Simulation summary

compound & case & functional & remark & result \\
\hline
Mg solute in the Σ19 (331)/[1-10] symmetrical tilt grain boundary of fcc Cu & substituting on the most open Cu site, one solute atom per 1.11 nm² & DFT-r2SCAN & this method missed its lab check & segregation energy from a substitutional site in bulk Cu (negative if bound) -0.29 eV \\
Cu(111)/bcc Ta(110) CSL heterointerface containing Y & substituting on the most open Cu site, one solute atom per 0.78 nm², matched at 14:10 surface cells, rotated by 10.2°, Ta strained by 3.1% and -2.7% & DFT-r2SCAN & not checked against measurements; an idealized interface, with no sites tried inside the Ta & segregation energy from a substitutional site in bulk Cu (negative if bound) -0.07 eV \\
Cl at the coincidence interface of Cu(111) with two sheets of 2H-MoS2 & one solute atom per 1.04 nm², matched at 19:12 surface cells, rotated by 6.6°, MoS2 strained by -0.2% and -0.2% & rev-vdW-DF2 & not checked against measurements; an idealized interface, with no sites tried inside the MoS2 & segregation energy from a substitutional site in bulk Cu (negative if bound) (most stable site) -1.29 eV \\
As at the coincidence interface of Cu(111) with β-Si3N4(0001) & one solute atom per 0.50 nm², matched at 9:1 surface cells, rotated by 0°, Si3N4 strained by -0.3% and -0.3% & RPBE & not checked against measurements; an idealized interface, with no sites tried inside the Si3N4 & segregation energy from a substitutional site in bulk Cu (negative if bound) (most stable site) -0.48 eV \\
iridium at the coincidence-lattice interface of copper (111) with the nitrogen-terminated (111) face of TiN & substituting on the most open Cu site, one solute atom per 0.66 nm², matched at 4:3 surface cells, rotated by 30°, TiN strained by -2.4% and -2.4% & DFT-r2SCAN & not checked against measurements; an idealized interface, with no sites tried inside the TiN & segregation energy from a substitutional site in bulk Cu (negative if bound) 0.02 eV \\
Y at the coincidence interface of Cu(111) with Ta-terminated trigonal Ta2N(0001) & one solute atom per 0.72 nm², matched at 13:9 surface cells, rotated by 13.9°, Ta2N strained by -1.2% and -1.2% & DFT-PBEsol & not checked against measurements; an idealized interface, with no sites tried inside the Ta2N & segregation energy from a substitutional site in bulk Cu (negative if bound) (most stable site) -0.31 eV \\
Y at the Cu(111)/α-Al2O3(0001) coincidence interface with Al-terminated α-Al2O3 & substituting for Cu on the interface plane, one solute atom per 0.72 nm², matched at 13:4 surface cells, rotated by 13.9°, Al2O3 strained by -4.2% and -4.2% & DFT-r2SCAN & not checked against measurements; an idealized interface, with no sites tried inside the Al2O3; the cell's two interfaces act on each other across the thin layer; an atom of the other material was displaced; the solute relaxes over 1 Å off that site & segregation energy from a substitutional site in bulk Cu (negative if bound) -3.76 eV \\
Zr at the Cu/rock-salt TaN coincidence interface (Cu(111) ∥ TaN(111), Ta-terminated) & one solute atom per 0.72 nm², matched at 13:9 surface cells, rotated by 13.9°, TaN strained by -2.3% and -2.3% & DFT-PBEsol & not checked against measurements; an idealized interface, with no sites tried inside the TaN; the partner has distorted & segregation energy from a substitutional site in bulk Cu (negative if bound) (most stable site) -0.37 eV \\